Calculated properties

ωB97M-V/SMD//B3LYP-D4 with no outer waters predicts that the aqueous conversion of [VF2(OH)(H2O)3] (octahedral, triplet) to [VF2(OH)(H2O)2] (trigonal bipyramidal, triplet) (stoichiometry completed with H₂O(l)) (remark: not checked against measurements) has a standard Gibbs free energy change at 25 °C of 6.1 kJ/mol.

PBEsol ΔSCF on r2SCAN+rVV10 geometries predicts that a Cl atom (bonded to Hf; accepting 2 H bonds from O) of intact adsorbed HfCl4 on hydroxylated monoclinic HfO2(-111) slab carrying 2.3 terminal OH groups, 2.3 bridging OH groups and 2.3 H2O molecules per square nanometer of surface (surface coverage 0.76 nm⁻²) (remark: its lab check passed, but had no case like this; a bond of the surface opens) has a binding energy E_b of the chlorine 2p3/2 level with respect to the vacuum level of the surface without adsorbates (calibrated to one measured line) of 203.62 eV.

binary-encounter-Bethe (BEB) theory on G0W0 levels//ωB97X-D3(BJ) gives gaseous GeMe2(CF3) (name: dimethyl(trifluoromethyl)germanium) (remark: not checked against measurements) an ionization rate constant K_iz for Maxwellian electrons at T_e = 2 eV of 3e-16 m³/s, an ionization rate constant K_iz for Maxwellian electrons at T_e = 3 eV of 2.3e-15 m³/s, an ionization rate constant K_iz for Maxwellian electrons at T_e = 5 eV of 1.6e-14 m³/s and an ionization rate constant K_iz for Maxwellian electrons at T_e = 10 eV of 8.7e-14 m³/s.

HISS predicts that an Al vacancy close to the Si3N4/Al0.25Ga0.75N interface for the two polar orientations of Al0.25Ga0.75N (3.9 Å into Al0.25Ga0.75N from interface 2, N-polarity (000-1) face of Al0.25Ga0.75N touching Si3N4, 4 bonds to N) (remark: one site in one model; a metastable level in HSE06; the defect moves or rebonds away from this site; the same calculation in HSE06 missed its lab check) has a (+3/+2) charge transition level above the VBM of Al0.25Ga0.75N of 1.44 eV and a (+2/+1) charge transition level above the VBM of Al0.25Ga0.75N of 0.88 eV.

RPBE//rev-vdW-DF2 gives the SiH2I2* → SiH2I* + I* step on Si-terminated TaSi2(10-12) at a N(CH3)2 precoverage of 3.9 nm⁻² (periodic surface cell of 1.53 square nanometres) (remark: the layer rearranges into a higher form than its reference, and a lower one may exist; any barrier to entering the layer is left out; only an estimate, as no saddle converged) a TS energy vs. gas-phase reactant of 2.58 eV.

HSE06 gives the F_O-Zr_Si associate in low quartz (O2Si) (charge 0, spin 1/2, about C1 symmetry, nucleus: Si with 3 O at 1.61 to 1.62 Å and 1 F at 1.69 Å, 3.01 Å from the atom with the most spin) (remark: this charge is never the stable one) an integrated spin magnetization in the atom's Voronoi volume of 0.171 electrons, a s contribution to the site's PAW-sphere spin magnetisation of 0.013 electrons, a p-orbital spin population in the atom's PAW sphere of 0.026 electrons and an integrated d spin density inside the atomic PAW sphere of 0.017 electrons.

RPBE on r2SCAN geometries predicts that a recoiling Si atom in SiC (P63mc) (4H polytype, on one of the polytype's inequivalent sites, bonded to 4 C, 192-atom cell at 0 K, kicked along [1 -0.61 -0.39 0.7], 33° from pointing at a bonded neighbour, on a line that passes 0.7 Å from the Si atom 3.0 Å ahead, one trajectory after a recoil of 81 eV) (remark: not checked against measurements) has a max. PE over trajectory frames (perfect lattice taken as zero) of 61.22 eV.

r²SCAN gives Ir_Al in Al5O12Y3 garnet (lattice site of multiplicity 16 and Wyckoff letter a, bonded to 6 O, bond lengths averaging 1.92 Å) (remark: the spin is unsure) a number of unpaired electrons (q = +3) of 3, a number of unpaired electrons (q = +2) of 2, a number of unpaired electrons (q = +1) of 1, a number of unpaired electrons (q = 0) of 0.0, a number of unpaired electrons (q = -2) of 0.0 and a number of unpaired electrons (q = -4) of 0.0.

ωB97X-D3(BJ) predicts that the transition state of the gas-phase protolysis Al(CH3CH(CH3)O)(CH3)2 + N2H4 → Al(CH3CH(CH3)O)(NH2NH)(CH3) + CH4 (singlet PES) has a distance between the H and C atoms of the bond being made of 1.42 Å and a BO_Mayer(H–C) of the forming bond of 0.45.

r²SCAN gives gallium on the aluminum site near the Al2O3/Al0.25Ga0.75N(0001) interface (1.2 Å into the amorphous Al2O3 from interface 2, the N face, (000-1), of Al0.25Ga0.75N against Al2O3, at a site bonded to 1 N + 4 O, Fermi level at the VBM of Al0.25Ga0.75N, against α-Ga and fcc Al) (remark: one site in one model; not checked against measurements) a ΔE_f, charge state +1 of 2.94 eV and a ΔE_f, charge state 0 of 2.70 eV.

rev-vdW-DF2 gives the AbbA BccB → AbbA CaaC sliding transition in GaSe-type Ga2SeTe bilayers with Se faces at the interface (Te-Ga-Ga-Se below, Se-Ga-Ga-Te above) (site order: bottom to top, uppercase = anion) (remark: not checked against measurements; sensitive to the choice of valence shells) a binding energy per area between adjacent layers of 15.37 meV Å⁻², a potential energy barrier for sliding one layer over the other of 18.39 meV per unit cell, a sliding energy barrier per unit area of 1.364 meV Å⁻² and an ideal interlayer shear strength of 305 MPa.

r²SCAN gives Ni on Ga's site in Ga7AlAs8 (F-43m) (an ordered alloy, on the 4a site with 4 As neighbours at a mean 2.46 Å) a number of unpaired electrons (q = 0) of 3, a number of unpaired electrons (q = -1) of 2, a number of unpaired electrons (q = -2) of 1, an on-site magnetic moment of Ni in the 0 charge state, integrated over the PAW sphere of 1.26 μB, an on-site magnetic moment of Ni in the -1 charge state, integrated over the PAW sphere of 1.10 μB and an on-site magnetic moment of Ni in the -2 charge state, integrated over the PAW sphere of 0.70 μB.

ωB97M-V/SMD//B3LYP-D4 predicts that the first intermediate of Ti-O bond rupture in Ti(OH)F2-OTi(OH)3 (cluster representation of TiO2) by H2O2 with an intact O-O bond, in water (3 further explicit waters, etchant at 1 mol/L, a path on which the metal first binds the new group; at this point: with the bond whole and a new group other than water on the metal) has a Wiberg bond index of the Ti–O bond to the leaving group of 1.31, a q_IAO(central Ti) of 1.53 e and an IAO charge on the leaving O of -0.70 e.

r²SCAN gives a Ga atom (bonded to 4 O at 1.85 to 1.89 Å) (the 2nd highest in coupling of 3 such) in amorphous InGaO_x (In/Ga = 1/5) (quenched sample no. 7, free of defects) (remark: such values missed their lab check; a learned potential made the glass) a C_Q (e²qQ/h) of ⁷¹Ga of 17.1 MHz and a η (EFG) of 0.68.

LAK on r2SCAN geometries gives an H atom (neighbours Ga at 1.72 Å (which has 2 O), In at 2.07 Å (5 O), In at 2.34 Å (5 O); nearest O at 2.58 and 2.86 Å) at an O vacancy holding one H (charge 0; as H on metal; the missing O was bonded to 3 In; nearest metals Ga at 2.0 Å, In at 2.3 Å, In at 2.3 Å, In at 2.6 Å and In at 3.7 Å) in amorphous multicomponent oxide with In, Ga and Zn cations in a mole ratio of 4:1:1 (remark: a learned potential made the glass; the structure isn't a minimum in HSE06; it may ionize in a larger cell; this form is never the stable one in HSE06) an atomic s spin population ρ_s in the PAW sphere of 0.022 electrons.

G0W0@ωB97X-D3(BJ)//ωB97X-D3(BJ) gives gaseous RuI4 (name: ruthenium tetraiodide) (remark: not checked against measurements) an ionization energy of occupied level 7, counted from the highest, degenerate levels grouped of 21.1 eV and an ionization energy of occupied level 8, counted from the highest, degenerate levels grouped of 21.5 eV.

HSE06 ΔSCF on r2SCAN geometries gives the B_N-Mg_B associate in h-BN (at the measured lattice, charge -1, atom: N with 2 B at 1.39 to 1.40 Å and 1 Mg at 1.93 Å, 1.6 Å from the defect) (remark: such values missed their lab check) a N 1s binding energy shift with respect to the pristine bulk of -2.91 eV.

r2SCAN on HSE06 geometries gives the Ga_Hf-Ta_Hf associate in ordered Hf0.5Zr0.5O2 (Pc) (polar orthorhombic phase, Hf and Zr in alternate (001) planes, charge -1, spin 1/2, about C1 symmetry, nucleus: O with 1 Ga at 2.06 Å, 2 Zr at 2.16 to 2.29 Å and 1 Ta at 2.25 Å, 2.25 Å from the atom with the most spin) a ¹⁷O quadrupole coupling constant of -2.10 MHz and an integrated spin magnetization in the atom's Voronoi volume of 0.036 electrons.

harmonic transition-state theory on rev-vdW-DF2 gives the reaction Ti(CH3)Cl3* → Ti(CH2)Cl3* + H* on Al-terminated γ-TiAl(110) precovered with 8.8 Cl per nm² (periodic surface cell of 1.37 square nanometres) (remark: this method missed its lab check on clean surfaces' barriers; the surface itself rearranges; the layer rearranges into a lower form than its reference; an adsorbed state may be short-lived; the layer has a lower arrangement that the search missed; counts from the reactant's rearranged layer; the search may have missed a lower arrangement of the layer; may include a further rebuilding of the surface; the layer is metastable; may be too fast, as any rise to the separated fragments isn't counted) a log10(k_1/s⁻¹), forward step, T = 200 °C of -0.2, a log10(k_1/s⁻¹), forward step, T = 300 °C of 1.9 and a log10(k_1/s⁻¹), forward step, T = 400 °C of 3.4.

PBE0-D3(BJ) on r2SCAN+rVV10 geometries predicts that one Xe atom in GeSe2 glass (at one cell's bottleneck, in a ring of 10 Ge and 10 Se atoms, centred 2.48 Å from the nearest atom of the undisturbed glass, closest contact Xe to Se 3.20 Å) (remark: not checked against measurements; a learned potential made the glass; the top is approximate, as no saddle converged) has an overall permeation barrier along the optimal minimum-energy path (MEP) through the glass, referenced to the isolated gas species of 0.75 eV and a diffusion activation energy E_D (maximum along the most favourable pathway through the glass, measured from the most stable site) of 1.03 eV.

ωB97M-V//r2SCAN+rVV10 predicts that the reaction Si-H* + ZrCp(NMe2)3 → Si-Zr(C5H5)(NMe2)2* + HNMe2 (ligand exchange on a hydrogen-ended surface) on Si0.5Ge0.5(100)-(2×1), with one H on each dimer atom (1.22 nm² cell) (remark: not checked against measurements; a lower path may exist; one random arrangement of the alloy) has an E_a (relative to the adsorbed state) of 0.74 eV, an energy of the transition state above the separated reactants of -0.05 eV, a reverse reaction barrier relative to the adsorbed product state of 0.87 eV and an energetic span of the reaction path, desorption included (largest rise from any state to a later one) of 0.74 eV.

harmonic transition-state theory on optB88-vdW//rev-vdW-DF2 predicts that the reaction MoH2Cp2* → MoH2(cyclo[CCHCHCHCH])(Cp)* + H* on Si-terminated tetragonal MoSi2(112) precovered with 6.1 Cl per nm² (periodic surface cell of 1.65 square nanometres) (remark: the same calculation in rev-vdW-DF2 missed its lab check on clean surfaces' barriers; the surface itself rearranges; includes a transfer of charge that depends on the cell, and is probably overstated; the layer rearranges into a higher form than its reference, and a lower one may exist; the search may have missed a lower arrangement of the layer; may include a further rebuilding of the surface; may be too fast, as any rise to the separated fragments isn't counted) has a log10(k_1/s⁻¹), forward step, T = 200 °C of -6.5, a log10(k_1/s⁻¹), forward step, T = 300 °C of -3.3 and a log10(k_1/s⁻¹), forward step, T = 400 °C of -1.0.

HSE06 on r2SCAN+rVV10 geometries gives Hf0.5Zr0.5O2 in the antipolar orthorhombic phase, space group Pbca (No. 61) (in-plane lattice fixed to the polar phase's (011) plane at +2% biaxial strain, most stable orientation of this phase, one Hf16Zr16O64 special quasirandom structure) (remark: not checked against measurements) a highest occupied electronic level measured from that of the polar Pca2_1 film, with energies lined up at the anions of -0.08 eV and a conduction band edge relative to that of the polar Pca21 film, with levels aligned at the anions of -0.20 eV.

HSE06 gives Zr on Al's site next to interstitial N in wurtzite AlN (P63mc) (charge +1, spin 1/2, about C1 symmetry, nucleus: Zr with 6 N at 2.03 to 2.66 Å, part of the defect, 2.06 Å from the atom with the most spin) a f-projected spin magnetization within the atom's PAW sphere of 0.001 electrons.

r2SCAN + defect scattering theory gives the N_i-Vac_Sc associate in orthorhombic ScSi (Cmcm) (remark: not checked against measurements; probably only metastable against splitting into two defects; another form has nearly the same energy) an orientationally averaged specific residual resistivity (dilute limit) of 62.5 μΩ cm per at.%, a Δρ_0,a/c in the dilute limit of 99.8 μΩ cm per at.%, a b-axis residual resistivity per atomic percent in the dilute limit of 71.0 μΩ cm per at.% and a dilute-limit defect resistivity per at.% for current along c of 16.7 μΩ cm per at.%.

HSE06 predicts that a Ge vacancy near the interface of coherently strained Si0.5Ge0.5 on a Si(001) substrate (2.1 Å into the Si0.5Ge0.5 from interface 1, at a site bonded to 4 Si, Fermi level at the VBM of Si0.5Ge0.5, against Ge) (remark: one site in one model; a nearby site is lower; a lower state of another sort isn't counted; not converged with the cell's size; not checked against measurements) has a ΔE_f, charge state -2 of 4.34 eV.

r²SCAN predicts that a Zn atom (bonded to 5 O; to 4 O without the defect; 2.52 Å from the defect) at interstitial H (charge -1; as a hydroxyl; nearest metals Ga at 2.3 Å, Zn at 2.5 Å, Zn at 3.0 Å, In at 3.2 Å and Zn at 3.4 Å) in amorphous In-Ga-Zn oxide (In:Ga:Zn = 1:3:2) (remark: such values missed their lab check; a learned potential made the glass; metals trap two of the electrons, and in HSE06 such forms are almost never as stable as charge +1) has a zinc-67 quadrupolar coupling C_Q of 30.0 MHz and a η (EFG) of 0.24.

DD-RSH-CAM gives Sc_Sr in tausonite (O3SrTi) (remark: less sure for a partly filled d or f shell; this method missed its lab check) a (+/0) defect level above the top of the valence band of 3.88 eV and a (+/0) defect level below the bottom of the conduction band of 0.39 eV.

TASK gives an N vacancy near the interface of SiO2 on the polar faces of Al0.25Ga0.75N (1.3 Å into the Al0.25Ga0.75N from interface 1, the metal face, (0001), of Al0.25Ga0.75N against SiO2, at a site bonded to 1 Al + 3 Ga) (remark: one site in one model; shallow levels aren't counted; the defect moves or rebonds away from this site) a q(E_F = E_VBM), Al0.25Ga0.75N of 3 e.

rev-vdW-DF2 gives Hf/N-terminated HfN(100) with adsorbed Hf(NH)Cl2 (remark: this method missed its lab check) a formation energy w.r.t. Hf(s) + HCl(g) + NH3(g) + H2(g) of -5.78 eV.

HSE06 on r2SCAN geometries gives an In atom (bonded to 5 O; to 6 O without the defect; 2.26 Å from the defect) at an O vacancy (charge +2; the missing O was bonded to 3 In and 1 Zn; nearest metals Zn at 1.3 Å, In at 2.3 Å, In at 2.4 Å, In at 2.9 Å and Zn at 3.2 Å) in amorphous In-Zn oxide (In:Zn = 5:1) (remark: such values missed their lab check, which had only other elements; a learned potential made the glass; includes a lasting rearrangement of the glass) a QCC C_Q for In-115 of 203 MHz.

r2SCAN+rVV10 predicts that the reaction Si-H* + SiH2(NMe2)2 → Si-SiH2(NMe2)* + HNMe2 (ligand exchange on a hydrogen-ended surface) on Si(100)-(2×1), with one H on each dimer atom (1.18 nm² cell) (remark: its k-points omit Γ, so the gap may be too wide) has an E_LUMO of the reacted slab vs. vacuum (any gas-phase product removed) of -3.30 eV.